According to PBEsol0, ZnSnO2 (space group P4mm) has a computed Eg of 2.87 eV.